Simulation summary

4H-SiC (P63mc), Mg on Si's site next to Si on C's site, 4H polytype, charge +3, spin 1/2, on the quasi-cubic site of C and the quasi-cubic site of Si, about Cs symmetry, nucleus: Si with 3 C at 1.83 to 1.91 Å and 1 Mg at 2.37 Å, with the most spin, mean of 2 alike | DFT-HSE06 (remark: the isotropic part lacks core polarization) | smallest-magnitude principal value of the ²⁹Si hyperfine tensor -95.8 MHz | ²⁹Si A-tensor principal component of second-largest magnitude -97.1 MHz | largest-magnitude principal component of A(²⁹Si) -211 MHz
quartz (SiO₂) (P3₂21), B–Na complex (B_Si–Naᵢ), charge -1, spin 1/2, about C1 symmetry, nucleus: Si with 4 O at 1.66 to 1.75 Å, with the most spin | DFT-HSE06 (remark: this charge is never the stable one; the isotropic part lacks core polarization) | smallest-magnitude principal value of the ²⁹Si hyperfine tensor -937 MHz | ²⁹Si A-tensor principal component of second-largest magnitude -946 MHz | largest-magnitude principal component of A(²⁹Si) -1054 MHz
diamond cubic Si (Fd3̄m), Zn–Cr complex (Zn_Si–Crᵢ), charge 0, spin 2, about Cs symmetry, nucleus: Si with 3 Si at 2.34 to 2.38 Å, 1 Zn at 2.43 Å and 1 Cr at 2.70 Å, 2.7 Å from the atom with the most spin | DFT-HSE06 (remark: the isotropic part lacks core polarization) | smallest-magnitude principal value of the ²⁹Si hyperfine tensor 0.15 MHz | ²⁹Si A-tensor principal component of second-largest magnitude 0.70 MHz | largest-magnitude principal component of A(²⁹Si) -6.00 MHz